First-principles data

Q: What does r2SCAN+D3(BJ)-ATM give for hexagonal CsYbS2 (space group No. 194)?
A: The electronic DOS in a window of about ±0.4 eV centered on the Fermi energy is 2.602 states/eV per atom.

Q: What does HSE06 give for Na2CdSiSe4 (space group I-4)?
A: The computed largest energy gap near the Fermi level is 2.966 eV and the computed E_LUMO − E_HOMO is 2.966 eV.